Computed values

At the DFT-HSE06 level, a P-for-O substitution (P_O) in monoclinic hafnium dioxide (charge 0, spin 1/2, on the O site with 3 Hf at a mean 2.08 Å, about C1 symmetry, nucleus: O with 3 Hf at 2.06 to 2.15 Å, 3.12 Å from the atom with the most spin) (remark: this charge is never the stable one) shows a spin-up minus spin-down p occupation in the atom's PAW sphere of 0.014 electrons. At the DFT-HSE06 level, the Au interstitial (Auᵢ) in alpha-quartz silicon(IV) oxide (charge 0, spin 1/2, about C1 symmetry, nucleus: O with 2 Si at 1.63 to 1.64 Å and 1 Au at 2.33 Å, 2.33 Å from the atom with the most spin) (remark: this charge is never the stable one) shows a spin-up minus spin-down p occupation in the atom's PAW sphere of 0.027 electrons.